Simulation summary

## PtIn3 [#63]
r²SCAN results
stiffness matrix element C11: 107 GPa
stiffness matrix element C12: 75.1 GPa
stiffness matrix element C13: 73.6 GPa
stiffness matrix element C22: 161 GPa
stiffness matrix element C23: 58.1 GPa
stiffness matrix element C33: 122 GPa

## CdSnGeAsP [P1]
r²SCAN results
stiffness matrix element C24: 2.1 GPa
stiffness matrix element C25: 0.6 GPa
stiffness matrix element C26: 2.8 GPa
stiffness matrix element C34: 3.4 GPa
stiffness matrix element C35: -1.2 GPa
stiffness matrix element C36: -1.2 GPa